| compound | space group | case | functional | remark | result |
|---|---|---|---|---|---|
| β-SiC | - | Ag_C, charge +3, no free-carrier scattering, 1e20 defects/cm³ | HSE06 (partly with r2SCAN force constants) + T-matrix and Boltzmann transport | the same calculation in r2SCAN missed its lab check on dopants that give free carriers; the defect's scattering is probably a little low; from a small supercell, whose images affect the defect strongly | average phonon-defect relaxation rate 1/τ at 2 THz, force-constant change only 0.96 ns⁻¹; average phonon-defect relaxation rate 1/τ at 3 THz, force-constant change only 340 ns⁻¹; average phonon-defect relaxation rate 1/τ at 4 THz, force-constant change only 23 ns⁻¹; average phonon-defect relaxation rate 1/τ at 6 THz, force-constant change only 28 ns⁻¹; average phonon-defect relaxation rate 1/τ at 8 THz, force-constant change only 110 ns⁻¹; average phonon-defect relaxation rate 1/τ at 12 THz, force-constant change only 120 ns⁻¹ |
| amorphous HfO2 surface with an OH density of 6.7 nm⁻² | - | reaction BuNH2 → C4H10N* + H* (by N-H scission; BuNH2 = butylamine), 1.19 nm² cell | HSE06-D3(BJ)//r2SCAN+rVV10 | not checked against measurements; one patch of a glass that a learned potential made | reaction energy from the separated reactants to the adsorbed products -0.39 eV |
| Cu substituting for one Mo atom 4.0 Å beneath the stepped Mo(321) surface | - | - | rev-vdW-DF2 | this method missed its lab check on pure metals | substitutional energy of Cu at the Mo site (μ_Cu and μ_Mo from the pure solids) 1.07 eV |
| oxygen vacancy near the Al2O3/GaN(0001) interface | - | 2.7 Å into the amorphous Al2O3 from interface 1, the Ga face, (0001), of GaN against Al2O3, total charge 0, reaction: the O vacancy + H2 → 2 H on its cations | r2SCAN + transition-state theory with a kT/h prefactor | one path at one site in one model; not checked against measurements | log10 of the ZPE-corrected reverse rate constant in s⁻¹ at 125 °C -8.3; log10 of the ZPE-corrected reverse rate constant in s⁻¹ at 400 °C 0.6 |
| β-Ga2O3 | C2/m | interstitial H next to interstitial O, charge +1, at a 3-fold site of O, C1 symmetry | PBEsol at r2SCAN's lattice | - | shortest H–O bond length at the defect (80-site supercell, single k-point) 1.047 Å; hydrogen–oxygen contact distance to the closest acceptor in front of the defect's H (supercell of 80 sites, single-k-point sampling) 1.434 Å; O–O bond length at the defect (80-site supercell, single k-point) 1.425 Å |
| Ir(CH2CHCH2)3 adsorbed on the Ir (211) facet | - | - | RPBE//rev-vdW-DF2 | the same calculation in rev-vdW-DF2 missed its lab check | surface binding energy of the adsorbate, Eb (negative if bound) -2.86 eV; formation energy with Ir(s), CH4(g) and H2(g) as reference states 8.90 eV |
| amorphous In-Zn oxide (In:Zn = 1:3) | - | O atom (bonded to 4 Zn; 3.18 Å from the defect) at interstitial H (charge -1; as a hydroxyl; nearest metals In at 2.4 Å, Zn at 2.5 Å, Zn at 2.6 Å, Zn at 2.8 Å and Zn at 2.9 Å) | DFT-r2SCAN | not checked against measurements; a learned potential made the glass; it may ionize in a larger cell; metals trap two of the electrons, and in HSE06 such forms are almost never as stable as charge +1; includes a lasting rearrangement of the glass; without the cell's charged background, about 0.2 eV higher per unit of positive charge; with the core hole its sign may differ | initial-state O 1s core-level binding energy shift relative to the O average in the defect-free film -0.07 eV; change in the atom's initial-state O 1s binding energy on introducing the defect -0.02 eV |
| wurtzite AlN | P63mc | Ir on Al's site | DFT-r2SCAN | - | Bader charge on Ir for defect charge state q = -4 -1.21 e |
| a-InGaZnO (In:Ga:Zn = 4:2:3) | - | O atom (neighbours Ga at 1.81 Å (which has 4 O), Ga at 1.85 Å (4 O), Zn at 2.13 Å (4 O), In at 2.35 Å (6 O); 3.1 Å from the defect) at an O vacancy (charge +2; the missing O was bonded to 1 In, 1 Ga and 2 Zn; nearest metals Zn at 2.3 Å, Zn at 2.3 Å, Ga at 2.9 Å, Ga at 3.2 Å and In at 3.7 Å), 1 eV broadening, energy scale calibrated to ZnO's measured peak | r2SCAN with a full core hole | not checked against measurements; a learned potential made the glass; includes a lasting rearrangement of the glass | oxygen K-edge photoabsorption cross section at peak 1 of 2 1.31 Mb; X-ray absorption cross-section σ at the 2nd of 2 O K-edge peaks 0.54 Mb |
| a-InGaZnO (In:Ga:Zn = 3:1:1) | - | O atom (bonded to 3 In and 1 Ga; 2.01 Å from the defect) at interstitial H (charge -1; as a hydroxyl; nearest metals Zn at 2.3 Å, Zn at 2.5 Å, In at 2.5 Å, In at 2.8 Å and Ga at 3.0 Å) | DFT-r2SCAN | such values missed their lab check; a learned potential made the glass; metals trap two of the electrons, and in HSE06 such forms are almost never as stable as charge +1; includes a lasting rearrangement of the glass | ¹⁷O NMR quadrupolar coupling parameter C_Q 1.50 MHz; asymmetry parameter η of the electric field gradient tensor 0.88 |
| rock-salt MgO with 4 Be for Mg in 16 formula units | - | one quasi-random cell, (001) film at +1% biaxial strain, space group P1, pseudocubic axes a ≤ b | PBEsol on r2SCAN+rVV10 geometries | not checked against measurements | average BEC of Be along a 1.84 e; mean beryllium dynamical effective charge along the b axis 1.86 e; Born effective charge along c averaged over all Be ions 1.83 e; average BEC of Mg along a 1.98 e; mean magnesium dynamical effective charge along the b axis 1.98 e; Born effective charge along c averaged over all Mg ions 1.98 e |
| Rh | Fm-3m, no. 225 | vacancy-mediated jump of one Ga solute atom into an adjacent vacant Rh site, 2.69 Å jump with fractional vector 0, 0.5, 0.5 | r2SCAN + a wind-force scattering model | this method missed its lab check; its sign is often wrong in transition metals | K (= Z*w·ρ, j ∥ jump direction, negative along the electron flow) 47 μΩ cm |
| graphite(0001) surface | - | one impact of a neutral 14 eV Ar atom, incident at 60° from the normal, on a line that passes 1.74 Å from C at the top and 1.03 Å from C at the top, slab at 0 K, at the moment of the greatest force on the projectile | r2SCAN molecular dynamics | one trajectory, not a mean | force F exerted on the projectile 7.1 eV/Å; projectile–nearest C distance 2.24 Å; depth z of the projectile (z = 0 at the topmost host atom, z > 0 below) -1.97 Å; kinetic energy E_kin of the bombarding particle 10.59 eV |
| TiO2 anatase | - | (001) film at +2% biaxial strain, space group I41/amd | DFT-PBEsol | not checked against measurements | strain energy relative to the unstrained cell 24.2 meV per formula unit; average in-plane stress (tensile positive) 5.8 GPa |
| an As dangling bond (backed by one As, one Ga and one In) with S in place of the As near the interface of Al2O3 on As-terminated In0.5Ga0.5As(001) | - | 0.9 Å into the In0.5Ga0.5As from interface 1, the upper As-terminated (001) face of In0.5Ga0.5As against Al2O3 | TASK | one site in one model; a metastable level in HSE06; the same calculation in HSE06 missed its lab check | thermodynamic charge-state transition energy (0/-1) from the valence band top of In0.5Ga0.5As 0.45 eV |
| clean mixed-dimer GaP(001)-(2×4) surface | - | reaction SiH4(g) → SiH3* + H* (dissociative adsorption; SiH3 goes to the P atom and H to the Ga atom) at the two atoms of one dimer (bare Ga and bare P), 2.36 nm² cell | r2SCAN+rVV10 | not checked against measurements | binding energy before reaction (negative if bound) -0.25 eV; energy of reaction, from isolated reactants to product -0.91 eV |
| HNEtMe adsorbed on bare Cu(111) | - | coverage 1.14 per nm², intact | r2SCAN+rVV10 | - | d_min(N_ads-Cu_surf) 2.13 Å; largest adsorption-induced change in C-N bond length 0.028 Å; largest adsorption-induced change in C-H bond length -0.010 Å |
| gas-phase reaction InMe3(CO) → InMe3 + CO | - | - | PBE0-D3(BJ) | - | In-L bond length in the reactant (L = leaving ligand, bound through C) 2.736 Å; total Wiberg-Mayer bond index to the leaving ligand 0.29; relaxed bond stiffness (inverse compliance) of the bond being cleaved 13 N/m; sum of Bader atomic charges over the leaving ligand in the reactant 0.02 e; vertical electronic dissociation energy (unrelaxed fragments) 23 kJ mol⁻¹ |
| N vacancy in a stack of amorphous HfO2 sandwiched between TaN(001) electrodes | - | 4.5 Å inside the electrode from interface 1, at a site bonded to 6 Ta, 8.0×10¹³ per cm² | DFT-PBEsol | one site in one model; only its sign was checked against measurements | ΔΦe, positive for increasing effective work function 0.00 eV |
| zinc-blende Si0.5Ge0.5 | - | H_i–Sb_Si, an ordered alloy, net spin 0 μB at charge +2 and 1 μB at charge +1, in a metastable form at charge +1 | HISS | one charge is never the lowest (negative U); the pair isn't bound at some charges; this method missed its lab check | double donor level (2+/1+) above Ev 0.76 eV; double donor level (2+/1+) below Ec 0.59 eV |
| the reaction CH3N* → CH3* + N* on Ru(10-15) | - | - | RPBE//rev-vdW-DF2 | not checked against measurements | reaction energy with each species adsorbed separately -0.41 eV |
| *Mo(NH2)(CO) → *Mo(NH2) + *CO on β-Mo2N(001) (Mo/N-terminated) | - | - | harmonic transition-state theory on rev-vdW-DF2 | this method missed its lab check on barriers | log10 of the forward rate constant in s⁻¹ at 200 °C 6.8; log10 of the forward rate constant in s⁻¹ at 300 °C 8.0; log10 of the forward rate constant in s⁻¹ at 400 °C 8.8 |
| hydrogen-passivated Si(100)-2×1 surface with a single H on every dimer atom | - | Zr atom (in C6H18N3Zr; bonded to 3 N, and to Si of the surface) of the adsorbed product of the step Si-H* + Zr(NMe2)4 → Si-Zr(NMe2)3* + HNMe2, coverage 0.85 per nm² | PBEsol ΔSCF on r2SCAN+rVV10 geometries | not checked against measurements; the product may have lower forms; less sure for a transition metal in a compound | core-level Zr 3d5/2 binding-energy shift (relative to Zr bonded to 4 N in gaseous Zr(NMe2)4) -0.09 eV |
| Pd3Pb2Te2 | Pmmn | r2SCAN structure, axes a < c < b | PBEsol + Boltzmann transport with a constant mean free path | not checked against measurements | transverse orbital magnetoresistance Δρ/ρ at Bλ = 100 T nm (averaged over three axes) 1.9 %; transverse orbital magnetoresistance Δρ/ρ at Bλ = 1000 T nm (averaged over three axes) 57 %; longitudinal orbital MR (three-axis average, field × mean free path = 100 T nm) 0.89 %; longitudinal orbital MR (three-axis average, field × mean free path = 1000 T nm) 15 % |
| low-density a-InGaZnO4 (ρ = 4.75 g/cm³) | - | O atom (bonded to 2 In and 1 Zn; 3.91 Å from the defect) at an O vacancy (charge 0; the missing O was bonded to 2 In and 1 Ga; nearest metals Ga at 1.4 Å, In at 1.7 Å, In at 2.3 Å, Ga at 3.3 Å and Zn at 3.8 Å) | HSE06 on r2SCAN geometries | such values missed their lab check; a learned potential made the glass | ¹⁷O NMR quadrupolar coupling parameter C_Q 4.22 MHz |
| hydroxylated α-Al2O3(0001), with 15.3 bridging OH per nm² | - | surface O atom (bonded to H and 2 Al, and to Hf of the adsorbate; donating 2 H bonds to O; 0.1 Å above the adsorbate-free surface's top heavy atom) beside the adsorbed product of the step O-H* + HfBr4 → O-HfBr3* + HBr, coverage 0.73 per nm² | HSE06 ΔSCF on r2SCAN+rVV10 geometries | its lab check passed, but had no case like this; the product may have lower forms | BE(O 1s) relative to E_vac of the surface prior to adsorption (single-line experimental calibration) 535.94 eV; binding energy offset of the oxygen 1s photoemission peak from the substrate's own peak 1.79 eV |
| electron-induced cleavage of a free SiH3SiH molecule into neutral SiH, the SiH3⁺ fragment ion and 2 outgoing electrons | - | - | ωB97M-V//ωB97X-D3(BJ) | not checked against measurements | thermochemical onset at 0 K 10.65 eV |
| an isolated pair of neutral Ir and Hg atoms | - | lowest electronic state found, spin-unrestricted | scalar-relativistic Hartree-Fock | unlike r2SCAN's | net number of unpaired spins at a separation of 1.2 Å 5; net number of unpaired spins at a separation of 1.3 Å 5; net number of unpaired spins at a separation of 1.8 Å 3; net number of unpaired spins at a separation of 2 Å 3 |
| aqueous conversion of [Zn(C2H8N2)(OH)(H2O)3]⁺ (octahedral, singlet, ligand bound by 2 amine N) to [Zn(C2H8N2)(OH)(H2O)]⁺ (tetrahedral, singlet, ligand bound by 2 amine N) | - | balanced by liquid water; ligand, in any protonation state: ethylenediamine | ωB97M-V/SMD//B3LYP-D4 with 12 explicit outer waters and a learned potential's vibrations | not checked against measurements; unsure by about 10 kJ/mol | standard Gibbs energy change (ΔG°, 25 °C) 5.0 kJ mol⁻¹ |
| amorphous gallium zinc oxide with an atomic Ga:Zn ratio of 2:1 | - | Ga atom (bonded to 4 O; 3.41 Å from the defect) at an O vacancy (charge 0; the missing O was bonded to 1 Ga and 2 Zn; nearest metals Zn at 1.3 Å, Ga at 1.8 Å, Zn at 2.8 Å, Ga at 3.0 Å and Zn at 3.1 Å) | DFT-r2SCAN | not checked against measurements; a learned potential made the glass; includes a lasting rearrangement of the glass; with the core hole its sign may differ | initial-state Ga 1s core-level binding energy shift relative to the Ga average in the defect-free film 0.69 eV; change in the atom's initial-state Ga 1s binding energy on introducing the defect 0.01 eV |
| the gas-phase dissociation SnCl3(OSiMe3)⁻ → SnCl3⁻ + OSiMe3 | - | - | ωB97M-V//ωB97X-D3(BJ) | not checked against measurements | ΔE_diss(0 K) 2.08 eV |
| InP(100)-(2×2), ending in P dimers with one H each | - | etch step *PH + HF(g) → F (on 2 In) + *PH-H (HF splitting its H-F bond), 1.39 nm² cell | transition-state theory on HSE06-D3(BJ)//r2SCAN+rVV10 | not checked against measurements | log10 r (r in s⁻¹ per free site) from the gas phase at 1 Torr, 25 °C -3.4; log10 r (r in s⁻¹ per free site) from the gas phase at 1 Torr, 250 °C -0.7; log10 r (r in s⁻¹ per free site) from the gas phase at 1 Torr, 600 °C 0.7; base-10 logarithm of the forward rate constant in s⁻¹ at 25 °C, with the adsorbed state as the initial state 0.2; base-10 logarithm of the forward rate constant in s⁻¹ at 250 °C, with the adsorbed state as the initial state 5.1; base-10 logarithm of the forward rate constant in s⁻¹ at 600 °C, with the adsorbed state as the initial state 7.7 |